Simulation summary

amorphous InGaZnO4 of low density (4.75 g/cm³), Ga atom (bonded to 4 O; 3.12 Å from the defect) at an O vacancy (charge +2; the missing O was bonded to 2 Ga and 2 Zn; nearest metals Ga at 1.7 Å, Zn at 2.1 Å, Ga at 2.5 Å, Zn at 2.7 Å and Ga at 3.1 Å) by r2SCAN (remark: not checked against measurements; a learned potential made the glass; includes a lasting rearrangement of the glass; without the cell's charged background, about 0.2 eV higher per unit of positive charge; with the core hole its sign may differ) => initial-state gallium 1s core-electron binding energy minus its mean value in the film without defects 0.12 eV, Ga 1s BE shift (initial state only, same atom, defective minus pristine) 0.26 eV
non-crystalline In-Ga oxide of metal composition In:Ga = 1:2, Ga atom (bonded to 4 O; 3.85 Å from the defect) at an O vacancy (charge +2; the missing O was bonded to 3 Ga; nearest metals Ga at 1.8 Å, Ga at 2.1 Å, Ga at 2.8 Å, In at 3.1 Å and Ga at 3.5 Å) by r2SCAN (remark: not checked against measurements; a learned potential made the glass; without the cell's charged background, about 0.2 eV higher per unit of positive charge; with the core hole its sign may differ) => initial-state gallium 1s core-electron binding energy minus its mean value in the film without defects 0.12 eV, Ga 1s BE shift (initial state only, same atom, defective minus pristine) 0.18 eV
In-Ga-Zn oxide (amorphous, 1:2:1 metal atomic ratio), Ga atom (with a share of the trapped electrons; neighbours O at 1.89, 1.93 and 1.98 Å; nearest metal In at 2.60 Å; 2.78 Å from the defect) at interstitial H (charge -1; as a hydroxyl; nearest metals Zn at 2.3 Å, Zn at 2.4 Å, Zn at 2.6 Å, Ga at 2.8 Å and Ga at 3.5 Å) by r2SCAN (remark: not checked against measurements; a learned potential made the glass; metals trap two of the electrons, and in HSE06 such forms are almost never as stable as charge +1; includes a lasting rearrangement of the glass; without the cell's charged background, about 0.2 eV higher per unit of positive charge; with the core hole its sign may differ) => initial-state gallium 1s core-electron binding energy minus its mean value in the film without defects 0.43 eV, Ga 1s BE shift (initial state only, same atom, defective minus pristine) 0.02 eV
non-crystalline Ga-Zn oxide of metal composition Ga:Zn = 5:1, Ga atom (bonded to 4 O; to 5 O without the defect; 3.54 Å from the defect) at interstitial H (charge -1; as H on metal; nearest metals Ga at 1.5 Å, Ga at 2.4 Å, Ga at 2.6 Å, Ga at 3.0 Å and Ga at 3.1 Å) by r2SCAN (remark: not checked against measurements; a learned potential made the glass; usually not the lowest form at this charge; without the cell's charged background, about 0.2 eV higher per unit of positive charge; with the core hole its sign may differ) => initial-state gallium 1s core-electron binding energy minus its mean value in the film without defects -0.46 eV, Ga 1s BE shift (initial state only, same atom, defective minus pristine) -0.52 eV
a-Ga2O3, Ga atom (bonded to 6 O; 3.90 Å from the defect) at an O vacancy (charge +2; the missing O was bonded to 3 Ga; nearest metals Ga at 2.1 Å, Ga at 2.2 Å, Ga at 3.0 Å, Ga at 3.1 Å and Ga at 3.3 Å) by r2SCAN (remark: not checked against measurements; a learned potential made the glass; without the cell's charged background, about 0.2 eV higher per unit of positive charge; with the core hole its sign may differ) => initial-state gallium 1s core-electron binding energy minus its mean value in the film without defects -0.15 eV, Ga 1s BE shift (initial state only, same atom, defective minus pristine) 0.20 eV
non-crystalline Ga-Zn oxide of metal composition Ga:Zn = 1:1, Ga atom (bonded to 4 O; 3.89 Å from the defect) at an O vacancy (charge 0; the missing O was bonded to 1 Ga and 3 Zn; nearest metals Zn at 1.6 Å, Zn at 1.6 Å, Zn at 1.9 Å, Ga at 2.2 Å and Ga at 3.2 Å) by r2SCAN (remark: not checked against measurements; a learned potential made the glass; with the core hole its sign may differ) => initial-state gallium 1s core-electron binding energy minus its mean value in the film without defects 0.23 eV, Ga 1s BE shift (initial state only, same atom, defective minus pristine) -0.06 eV
non-crystalline Ga-Zn oxide of metal composition Ga:Zn = 1:2, Ga atom (bonded to 4 O; 3.72 Å from the defect) at an O vacancy holding two H (charge +2; as one H on metal and a hydroxyl; the missing O was bonded to 2 Ga and 1 Zn; nearest metals Ga at 1.9 Å, Ga at 1.9 Å, Ga at 2.9 Å, Zn at 3.0 Å and Zn at 3.3 Å) by r2SCAN (remark: not checked against measurements; a learned potential made the glass; without the cell's charged background, about 0.2 eV higher per unit of positive charge; with the core hole its sign may differ) => initial-state gallium 1s core-electron binding energy minus its mean value in the film without defects 0.36 eV, Ga 1s BE shift (initial state only, same atom, defective minus pristine) 0.13 eV
non-crystalline Ga-Zn oxide of metal composition Ga:Zn = 2:1, Ga atom (bonded to 4 O; 3.54 Å from the defect) at an O vacancy (charge 0; the missing O was bonded to 3 Ga; nearest metals Ga at 1.3 Å, Ga at 1.8 Å, Ga at 2.9 Å, Zn at 3.4 Å and Ga at 3.5 Å) by r2SCAN (remark: not checked against measurements; a learned potential made the glass; includes a lasting rearrangement of the glass; with the core hole its sign may differ) => initial-state gallium 1s core-electron binding energy minus its mean value in the film without defects -0.01 eV, Ga 1s BE shift (initial state only, same atom, defective minus pristine) -0.11 eV
In-Ga-Zn oxide (amorphous, 5:1:6 metal atomic ratio), Ga atom (bonded to 5 O; to 4 O without the defect; 3.27 Å from the defect) at an O vacancy (charge +2; the missing O was bonded to 4 Zn; nearest metals Zn at 2.0 Å, Zn at 2.1 Å, Zn at 2.1 Å, Zn at 2.3 Å and Ga at 3.3 Å) by r2SCAN (remark: not checked against measurements; a learned potential made the glass; without the cell's charged background, about 0.2 eV higher per unit of positive charge; with the core hole its sign may differ) => initial-state gallium 1s core-electron binding energy minus its mean value in the film without defects -0.18 eV, Ga 1s BE shift (initial state only, same atom, defective minus pristine) 0.00 eV
non-crystalline In-Ga oxide of metal composition In:Ga = 1:1, Ga atom (bonded to 4 O; 2.92 Å from the defect) at an O vacancy with one H 3.2 Å away (charge -1; as H on metal; the missing O was bonded to 1 In and 2 Ga; the metals nearest to the vacant site are In at 1.7 Å, Ga at 1.7 Å, Ga at 2.2 Å, Ga at 2.6 Å and Ga at 3.5 Å) by r2SCAN (remark: not checked against measurements; a learned potential made the glass; metals trap two of the electrons, and in HSE06 such forms are almost never as stable as charge +1; includes a lasting rearrangement of the glass; without the cell's charged background, about 0.2 eV higher per unit of positive charge; with the core hole its sign may differ) => initial-state gallium 1s core-electron binding energy minus its mean value in the film without defects 0.01 eV, Ga 1s BE shift (initial state only, same atom, defective minus pristine) 0.11 eV
non-crystalline In-Ga oxide of metal composition In:Ga = 2:1, Ga atom (bonded to 5 O; 1.98 Å from the defect) at an O vacancy (charge +2; the missing O was bonded to 2 In and 1 Ga; nearest metals Ga at 2.0 Å, In at 2.2 Å, In at 2.6 Å, In at 3.0 Å and Ga at 3.4 Å) by r2SCAN (remark: not checked against measurements; a learned potential made the glass; without the cell's charged background, about 0.2 eV higher per unit of positive charge; with the core hole its sign may differ) => initial-state gallium 1s core-electron binding energy minus its mean value in the film without defects -0.17 eV, Ga 1s BE shift (initial state only, same atom, defective minus pristine) -0.09 eV
In-Ga-Zn oxide (amorphous, 1:4:1 metal atomic ratio), Ga atom (bonded to 5 O; 2.45 Å from the defect) at an O vacancy holding two H (charge +2; as one H on metal and a hydroxyl; the missing O was bonded to 1 In, 1 Ga and 2 Zn; nearest metals Zn at 1.9 Å, Zn at 2.0 Å, Ga at 2.2 Å, In at 2.4 Å and Ga at 3.5 Å) by r2SCAN (remark: not checked against measurements; a learned potential made the glass; the structure isn't a minimum in HSE06; without the cell's charged background, about 0.2 eV higher per unit of positive charge; with the core hole its sign may differ) => initial-state gallium 1s core-electron binding energy minus its mean value in the film without defects 0.38 eV, Ga 1s BE shift (initial state only, same atom, defective minus pristine) 0.01 eV
In-Ga-Zn oxide (amorphous, 3:1:2 metal atomic ratio), Ga atom (bonded to 4 O; to 5 O without the defect; 2.70 Å from the defect) at an O vacancy with one H 2.8 Å away (charge -1; as H on metal; the missing O was bonded to 1 In, 1 Ga and 2 Zn; the metals nearest to the vacant site are Ga at 1.5 Å, In at 1.8 Å, Zn at 2.7 Å, Zn at 2.9 Å and Zn at 3.0 Å) by r2SCAN (remark: not checked against measurements; a learned potential made the glass; it may ionize in a larger cell; metals trap two of the electrons, and in HSE06 such forms are almost never as stable as charge +1; without the cell's charged background, about 0.2 eV higher per unit of positive charge; with the core hole its sign may differ) => initial-state gallium 1s core-electron binding energy minus its mean value in the film without defects 0.33 eV, Ga 1s BE shift (initial state only, same atom, defective minus pristine) -0.06 eV
non-crystalline In-Ga oxide of metal composition In:Ga = 1:5, Ga atom (bonded to 4 O; 3.26 Å from the defect) at an O vacancy holding one H (charge -1; as H on metal; the missing O was bonded to 1 In and 2 Ga; nearest metals In at 1.8 Å, Ga at 2.0 Å, Ga at 2.2 Å, Ga at 3.3 Å and Ga at 3.5 Å) by r2SCAN (remark: not checked against measurements; a learned potential made the glass; metals trap two of the electrons, and in HSE06 such forms are almost never as stable as charge +1; without the cell's charged background, about 0.2 eV higher per unit of positive charge; with the core hole its sign may differ) => initial-state gallium 1s core-electron binding energy minus its mean value in the film without defects 0.17 eV, Ga 1s BE shift (initial state only, same atom, defective minus pristine) 0.07 eV
In-Ga-Zn oxide (amorphous, 2:1:2 metal atomic ratio), Ga atom (neighbours O at 1.81, 1.83 and 1.91 Å; H at 1.52 Å; nearest metal In at 3.01 Å; 1.52 Å from the defect) at an O vacancy with one H 3.5 Å away (charge -1; as H on metal; the missing O was bonded to 1 In, 1 Ga and 1 Zn; the metals nearest to the vacant site are Zn at 1.7 Å, In at 1.9 Å, In at 2.4 Å, Zn at 3.3 Å and In at 3.4 Å) by r2SCAN (remark: not checked against measurements; a learned potential made the glass; it may ionize in a larger cell; metals trap two of the electrons, and in HSE06 such forms are almost never as stable as charge +1; without the cell's charged background, about 0.2 eV higher per unit of positive charge; with the core hole its sign may differ) => initial-state gallium 1s core-electron binding energy minus its mean value in the film without defects 0.21 eV, Ga 1s BE shift (initial state only, same atom, defective minus pristine) 0.15 eV
amorphous In-Ga oxide (In:Ga = 3:1), Ga atom (bonded to 4 O; 3.45 Å from the defect) at an O vacancy (charge 0; the missing O was bonded to 3 In and 1 Ga; nearest metals Ga at 1.6 Å, In at 2.0 Å, In at 2.3 Å, In at 2.7 Å and Ga at 3.4 Å) by r2SCAN (remark: not checked against measurements; a learned potential made the glass; it may ionize in a larger cell; with the core hole its sign may differ) => initial-state gallium 1s core-electron binding energy minus its mean value in the film without defects -0.04 eV, Ga 1s BE shift (initial state only, same atom, defective minus pristine) 0.09 eV
In-Ga-Zn oxide (amorphous, 2:1:3 metal atomic ratio), Ga atom (neighbours O at 1.90, 1.91, 1.92, 1.98 and 2.14 Å; nearest metal Zn at 2.78 Å), quenched structure 7, no defects by r2SCAN (remark: not checked against measurements; a learned potential made the glass) => initial-state gallium 1s core-electron binding energy minus its mean value in the film without defects 0.18 eV
In-Ga-Zn oxide (amorphous, 2:3:1 metal atomic ratio), Ga atom (bonded to 4 O; 3.90 Å from the defect) at an O vacancy (charge 0; the missing O was bonded to 2 Ga and 1 Zn; nearest metals Ga at 0.9 Å, Ga at 2.0 Å, Zn at 2.2 Å, Zn at 2.9 Å and Ga at 3.2 Å) by r2SCAN (remark: not checked against measurements; a learned potential made the glass; includes a lasting rearrangement of the glass; with the core hole its sign may differ) => initial-state gallium 1s core-electron binding energy minus its mean value in the film without defects 0.10 eV, Ga 1s BE shift (initial state only, same atom, defective minus pristine) 0.14 eV
In-Ga-Zn oxide (amorphous, 3:2:1 metal atomic ratio), Ga atom (bonded to 4 O; 2.67 Å from the defect) at an O vacancy (charge +2; the missing O was bonded to 1 In and 2 Ga; nearest metals In at 1.9 Å, Ga at 2.2 Å, Ga at 2.7 Å, Ga at 3.4 Å and Ga at 3.5 Å) by r2SCAN (remark: not checked against measurements; a learned potential made the glass; includes a lasting rearrangement of the glass; without the cell's charged background, about 0.2 eV higher per unit of positive charge; with the core hole its sign may differ) => initial-state gallium 1s core-electron binding energy minus its mean value in the film without defects -0.40 eV, Ga 1s BE shift (initial state only, same atom, defective minus pristine) -0.27 eV
In-Ga-Zn oxide (amorphous, 1:1:2 metal atomic ratio), Ga atom (bonded to 4 O; 3.38 Å from the defect) at an O vacancy holding one H (charge -1; as H on metal; the missing O was bonded to 2 Ga and 1 Zn; nearest metals Ga at 1.5 Å, Ga at 1.7 Å, Zn at 2.1 Å, Zn at 3.2 Å and Zn at 3.4 Å) by r2SCAN (remark: not checked against measurements; a learned potential made the glass; metals trap two of the electrons, and in HSE06 such forms are almost never as stable as charge +1; without the cell's charged background, about 0.2 eV higher per unit of positive charge; with the core hole its sign may differ) => initial-state gallium 1s core-electron binding energy minus its mean value in the film without defects 0.01 eV, Ga 1s BE shift (initial state only, same atom, defective minus pristine) -0.09 eV
In-Ga-Zn oxide (amorphous, 4:1:1 metal atomic ratio), Ga atom (bonded to 4 O; 3.37 Å from the defect) at an O vacancy (charge 0; the missing O was bonded to 4 In; nearest metals In at 2.0 Å, In at 2.1 Å, In at 2.5 Å, In at 2.7 Å and Ga at 3.4 Å) by r2SCAN (remark: not checked against measurements; a learned potential made the glass; with the core hole its sign may differ) => initial-state gallium 1s core-electron binding energy minus its mean value in the film without defects -0.25 eV, Ga 1s BE shift (initial state only, same atom, defective minus pristine) -0.10 eV
amorphous In-Ga-Zn oxide (In:Ga:Zn = 1:3:2), Ga atom (neighbours O at 1.87, 1.91, 1.94 and 1.96 Å; H at 1.82 Å; nearest metal Zn at 3.11 Å; 1.82 Å from the defect) at interstitial H (charge -1; as H on metal; nearest metals Ga at 1.8 Å, In at 2.1 Å, Ga at 2.5 Å, Zn at 2.6 Å and Ga at 2.6 Å) by r2SCAN (remark: not checked against measurements; a learned potential made the glass; usually not the lowest form at this charge; without the cell's charged background, about 0.2 eV higher per unit of positive charge; with the core hole its sign may differ) => initial-state gallium 1s core-electron binding energy minus its mean value in the film without defects -0.46 eV, Ga 1s BE shift (initial state only, same atom, defective minus pristine) -0.38 eV
non-crystalline Ga-Zn oxide of metal composition Ga:Zn = 1:5, Ga atom (with a share of the trapped electrons; neighbours O at 1.87, 1.90 and 1.94 Å; nearest metal Ga at 2.51 Å; 1.76 Å from the defect) at an O vacancy (charge 0; the missing O was bonded to 2 Ga and 1 Zn; nearest metals Ga at 1.6 Å, Ga at 1.8 Å, Zn at 2.5 Å, Zn at 3.0 Å and Zn at 3.4 Å) by r2SCAN (remark: not checked against measurements; a learned potential made the glass; with the core hole its sign may differ) => initial-state gallium 1s core-electron binding energy minus its mean value in the film without defects 0.26 eV, Ga 1s BE shift (initial state only, same atom, defective minus pristine) 0.07 eV